MgO (magnesium oxide) (space group Fm-3m), under [100] uniaxial tensile stress
functional: r2SCAN
remark: past the first instability in r2SCAN
ΔV/V0 at 10% tensile strain: 5.9 %

amorphous gallium zinc oxide with an atomic Ga:Zn ratio of 1:1, O atom (bonded to 2 Ga and 1 Zn; 3.67 Å from the defect) at an O vacancy with one H 2.8 Å away (charge -1; as H on metal; the missing O was bonded to 2 Ga and 1 Zn; the metals nearest to the vacant site are Ga at 1.5 Å, Zn at 1.9 Å, Ga at 2.1 Å, Zn at 3.3 Å and Ga at 3.4 Å)
functional: LAK on r2SCAN geometries
remark: such values missed their lab check; a learned potential made the glass; metals trap two of the electrons
electric quadrupole coupling constant C_Q of the O-17 nucleus: 5.43 MHz